Calculated properties

r²SCAN+rVV10 predicts that a neutral Ta vacancy defect (Vac(Ta)) (13-fold site) in Ta₃Cr (#123) (32-atom host supercell) has a DOS within ~0.4 eV of EF of 1.112 states/eV per atom.
r2SCAN predicts that a neutral Ag vacancy defect (Vac(Ag)) in AgCu₉ (#65) (50-atom host supercell) has a DOS within ~0.4 eV of EF of 0.276 states/eV per atom.
r2SCAN predicts that a neutral Ca vacancy defect (Vac(Ca)) in Ca₂RhN₂ (#139) (25-atom host supercell) has a DOS within ~0.4 eV of EF of 0.634 states/eV per atom.
HISS gives a substitutional Cr impurity at the Fe site (Cr(Fe)) in NbFeB₄ (#191) (substitution level 1/4) a DOS within ~0.4 eV of EF of 0.158 states/eV per atom, a spin polarization P close to the Fermi level of -6.91 %, a total magnetization of the cell of 7.24 μ_B and a highest spin moment of any atom of 2.417 μ_B.
r²SCAN+SOC gives a substitutional Ga impurity at the W site (Ga(W)) (10-fold site) in NbWS₃Te (#25) (substitution level 1/4) a DOS within ~0.4 eV of EF of 0.285 states/eV per atom.
HSE06 gives a neutral Ti vacancy in Ti3Zn2N (P4132) (24-atom cell) a DOS within ~0.4 eV of EF of 0.611 states/eV per atom.
r2SCAN gives a substitutional W impurity at the Sn site (W(Sn)) (10-fold site) in Pt₂Sn₃ (#194) (W doping level: 16.7%) a DOS within ~0.4 eV of EF of 0.465 states/eV per atom.
rev-vdW-DF2 gives cobalt monoboride (#62) a DOS within ~0.4 eV of EF of 0.394 states/eV per atom.
r²SCAN+D3(BJ) gives As substituting for Ge (site 4 of 4) in Ge4C (P-1) (1 in 24) a DOS within ~0.4 eV of EF of 0.104 states/eV per atom.
PBEsol gives a substitutional Ti impurity at the vanadium site (Ti(V)) (site 1 of 2) in V₃Mo₅N₈ (#187) (Ti doping level: 16.7%) a DOS within ~0.4 eV of EF of 0.466 states/eV per atom, a spin polarization P close to the Fermi level of -1.74 %, a total magnetization of the cell of 0.530 μ_B and a highest spin moment of any atom of 0.223 μ_B.
r2SCAN predicts that a neutral Ru vacancy (site 1 of 2) in Nb5Ru3 (P4/mmm) (32-atom cell) has a DOS within ~0.4 eV of EF of 1.054 states/eV per atom.
r²SCAN+SOC gives a substitutional Al impurity at the Ga site (Al(Ga)) (10-fold site) in Mg₆Ga₅N (#167) (substitution level 1/10) a DOS within ~0.4 eV of EF of 0.257 states/eV per atom.
WC gives a substitutional Hf impurity at the Sc site (Hf(Sc)) in ScAgZn₂ (#225) (substitution level 1/8) a DOS within ~0.4 eV of EF of 0.370 states/eV per atom.
LDA predicts that a neutral Mg-on-Ga antisite defect (Mg(Ga)) (site 2 of 2) in MgAg₅Ga₆ (#12) (36-atom host supercell) has a DOS within ~0.4 eV of EF of 0.328 states/eV per atom.
HSE06 gives a substitutional Cd impurity at the Zn site (Cd(Zn)) in Y₂Pd₄ZnSi₃ (#115) (substitution level 1/4) a DOS within ~0.4 eV of EF of 0.426 states/eV per atom.
optB88-vdW predicts that a substitutional P impurity at the N site (P(N)) in Z-phase NbCrN (substitution level 1/8) has a DOS within ~0.4 eV of EF of 0.421 states/eV per atom.
PBEsol gives a substitutional Bi impurity at the Ti site (Bi(Ti)) (site 3 of 3) in Hf₂ZrTi₃N₆ (#8) (Bi doping level: 16.7%) a DOS within ~0.4 eV of EF of 0.378 states/eV per atom.
HSE06 gives CaCo₂In₉ (#191) a DOS within ~0.4 eV of EF of 0.245 states/eV per atom.
PBEsol gives a neutral C vacancy defect (Va(C)) (site 3 of 5) in Ta₃TiVC₅ (#160) (40-atom host supercell) a DOS within ~0.4 eV of EF of 0.361 states/eV per atom.
SG4 predicts that a neutral Li vacancy defect (Vac(Li)) in LiSnS₂ (#166) (28-atom host supercell) has a DOS within ~0.4 eV of EF of 0.333 states/eV per atom.
BEEF-vdW gives LaNi6Cu6 (C2/m) a DOS within ~0.4 eV of EF of 0.797 states/eV per atom.
r2SCAN gives Y₄Ir₃Cu (#123) a DOS within ~0.4 eV of EF of 0.482 states/eV per atom.
HSE06 predicts that IrAgCu₆ (#123) has a DOS within ~0.4 eV of EF of 0.314 states/eV per atom.
optB88-vdW predicts that YPt2Ge2 (P4/nmm) has a DOS within ~0.4 eV of EF of 0.513 states/eV per atom.